With r2SCAN meta-GGA, we obtain for a (100) slab of Ge3Si (P-4m2) (film thickness: 13.9 Å, termination: H) an electron affinity χ of 3.4 eV.

With WC, we obtain for a (100) slab of lithium cobalt phosphate (LiCoPO4) (I-4) (slab thickness = 4.8 Å) a maximum site-projected spin moment of 2.551 Bohr magnetons.

Calculations on a 2D form of tin(II) selenide (SnSe) with DFT (PBEsol) yield an electron affinity χ of 3.5 eV.

Calculations on Si3CGe2 (P3m1) with DFT-LDA yield an electronic density of states near the Fermi level (within about 0.4 eV) of 0.136 states/eV per atom.

With r2SCAN meta-GGA, we obtain for Al2Cu (P2/m) a computed energy gap of 0.0 eV. In the lab, Al2Cu (Al2Cu type, I4/mcm) shows a band gap of 0 eV (a metal, no gap).

Calculations on HfSTe (P-6m2) with DFT-LDA yield an electronic density of states near the Fermi level (within about 0.4 eV) of 0.572 states/eV per atom.

With DFT (PBEsol), we obtain for B substituting for Si in 2H-SiC (P63mc) (under -0.75% of biaxial strain in the (0001) plane, 1 in 18) a lattice parameter a of 3.052 Å, a cell parameter along the c axis of 5.042 Å, an average nearest-neighbor distance at the 4-coordinate dopant site of 1.740 Å and a change in average atomic volume of -0.579 %.

With revPBE, we obtain for Na3AsSe4 (P-421c) a mean atomic volume of 27 Å³ per atom.